Computed values

Calculations on monoclinic FeKSe₂ (space group No. 15) with DFT (PBE) (remark: doubtful: it includes the strain energy of another functional's geometry) yield an E_f of -0.73 eV/atom.

Calculations on PtFe5 (space group P-3m1) with MACE-MPA-0 (machine-learned potential) yield an E_f of 0.08 eV/atom.